* Sn2InAgSr (I-4m2, #119): DFT-r2SCAN principal EFG component V_zz at the Sr site 1.51 ×10²¹ V/m², η_Q(Sr) 0.00, magnitude of the Sr quadrupole coupling constant 11.2 MHz, highest ν_NQR(Sr) 1.86 MHz, principal EFG component V_zz at the Ag site -3.93 ×10²¹ V/m², η_Q(Ag) 0.00
* CuNiCa (Cm, #8): DFT-r2SCAN density of states at the Fermi level 0.51 per eV per atom